- HF/a-Al₂O₃ (coverage 5.4 nm⁻², clean starting surface), removal of one surface atom as AlF3(g), 1.11 nm² cell: HSE06//r2SCAN+rVV10 (remark: not checked against measurements; a rebuilt layer, which a real surface needn't reach; an upper bound; one patch of a glass that a learned potential made; the slab may be too thin) ΔE_removal at the most favorable site found, with any ligands drawn from the surface 4.85 eV
- elementary step SiHCl₂* + * → SiCl₂* + H* on Rh(211): r2SCAN+rVV10//rev-vdW-DF2 (remark: the same calculation in rev-vdW-DF2 missed its lab check; the saddle is mainly another motion than the bond's breaking; the slab's lower magnetic state isn't used) transition-state energy relative to the adsorbed reactant 0.24 eV
- a-SiO₂ (4.1 OH/nm²), reaction O-[C3H9Si]* + Ru(EtCp)(dmpd) → O-Ru(EtCp)* + [C3H9Si]dmpd (Ru(EtCp)(dmpd) = (2,4-dimethylpentadienyl)(ethylcyclopentadienyl)ruthenium) at a full inhibitor layer of (dimethylamino)trimethylsilane (bound by SiMe3(NMe2) + H* → SiC3H9* + C2H7N; 2.8 per nm²), 1.45 nm² cell, gas at 10 Pa: transition-state theory on HSE06-D3(BJ)//r2SCAN+rVV10 (remark: not checked against measurements; from a constrained structure, not a true saddle; one patch of a glass that a learned potential made; the final products' energy is unknown; the slab has a lower form; with estimated vibrations) base-10 logarithm of the per-site net rate in s⁻¹ at 150 °C, assuming no competing reactions -44.9, base-10 logarithm of the per-site net rate in s⁻¹ at 250 °C, assuming no competing reactions -36.7, base-10 logarithm of the per-site net rate in s⁻¹ at 350 °C, assuming no competing reactions -31.0
- (213) twin boundary of NiSi with the MnP structure: PBEsol + Landauer transport (remark: the same calculation in r2SCAN missed its lab check on pure metals' clean boundaries) Sharvin-corrected specific resistance 2.38 fΩ m², average probability of electron reflection 59.3 %, area-normalized Landauer conductance 0.2494 ×10¹⁵ S/m²